DFT results

cubic SnZr<sub>3</sub> (Pm-3m) | r2SCAN+rVV10 | bulk modulus: 108 GPa
monoclinic Be<sub>2</sub>N<sub>3</sub>Nb (Cc) | r²SCAN | average volume per atom: 9.7 A^3/atom
orthorhombic Cl<sub>2</sub>Zn (Ibam) | HSE06+D3 | theoretical minimum vertical gap between the valence and conduction bands: 5.68 eV | mass density: 2.94 g cm⁻³ | energy relative to competing phases: 45 meV/atom [observed: Cl2Zn (tetragonal): density = 2.91 g/cm³ (298 K)]
cubic CMgY<sub>3</sub> (Pm-3m) | r²SCAN | enthalpy of formation: -0.30 eV per atom
tetragonal AgIn<sub>2</sub>LiTe<sub>4</sub> (I-4), temperature: 300 | GGA-PBEsol | c-axis lattice thermal conductivity at 300 K (BTE, PBEsol): 2.16 W m-1 K-1
rhombohedral AlGaP<sub>2</sub> (R3m) | r²SCAN | modulus of elasticity in shear: 54 GPa | Young's modulus: 136 GPa
triclinic GeO<sub>13</sub>Pb<sub>2</sub>Ta<sub>4</sub> (P1), temperature: 300 | Boltzmann equation in PET-MAD, on a structure that the potential relaxed and DFT didn't | isotropic average of the lattice thermal conductivity κ<sub>l</sub> at 300 K from MLP-based BTE calculations: 1.64 W m-1 K-1 | largest principal value of the lattice thermal conductivity tensor at 300 K (machine learning interatomic potential, phonon BTE): 1.89 W m-1 K-1 | phonon thermal conductivity κ<sub>ph</sub> in the direction where it is lowest, from the Boltzmann equation with an ML potential at 300 K: 1.41 W m-1 K-1 | κ<sub>L</sub> anisotropy (max/min) at 300 K from the phonon BTE with an ML potential: 1.34 | isotopically pure mean κ<sub>L</sub> at 300 K (MLIP, BTE): 1.65 W m-1 K-1 | average phonon linewidth-to-frequency ratio at 300 K from the Boltzmann transport equation with a machine-learned interatomic potential: 3.34 %
tetragonal AlAuTe<sub>4</sub>Zn<sub>2</sub> (I-42m) | r2SCAN+rVV10 | average volume per atom: 28.8 A^3/atom